{"formula": "solid GaF₃", "sg": "R-3c", "case": "etch reaction GaF3(s) + 3 H2(g) → GaH3(g) + 3 HF(g)", "xc": "HSE06-D3(BJ)//r2SCAN+rVV10", "remark": "only r2SCAN+rVV10 has a lab check's verdict", "overall ΔE per removed atom [eV]": 4.05}
{"formula": "fluorinated anatase TiO₂(101) (10.3 F nm⁻²)", "case": "reaction Ti* + 4 F* + 2 H2(g) → Ti vacancy + TiH2F2(g) + 2 HF(g) at a top Ti atom (originally bonded to 4 O and 2 F), cell area 1.16 nm²", "xc": "RPBE//r2SCAN+rVV10", "remark": "r2SCAN+rVV10 missed its lab check on which materials etch", "overall ΔE per removed atom [eV]": 5.22}
{"formula": "α-PdCl₂(110)", "case": "reaction Pd* + 2 Cl* + 2 THF(g) → Pd vacancy + PdCl2(THF)2(g) at a top Pd atom (originally bonded to 4 Cl), cell area 1.55 nm²", "xc": "RPBE//r2SCAN+rVV10", "remark": "not checked against measurements", "overall ΔE per removed atom [eV]": 1.09}
{"formula": "LaF3(0001)", "case": "reaction La* + 3 F* + 3 Hacnac(g) → La vacancy + La(acnac)3(g) + 3 HF(g) (acnac = 4-iminopent-2-en-2-olate) at a top La atom (originally bonded to 9 F), 1.33 nm² cell", "xc": "r2SCAN+rVV10", "remark": "this method missed its lab check on which materials etch", "overall ΔE per removed atom [eV]": 6.81}